Computed values

* triclinic Bi6S11I (P1), mid pair: HSE06+D3(BJ) (remark: doubtful: it includes the strain energy of another functional's geometry) pair interaction energy (negative = attractive) -1.085 eV
* monoclinic Cd4SSe3(010) surface (C2/m), thickness t = 7.9 Å: r2SCAN E_vac − E_CBM 4.78 eV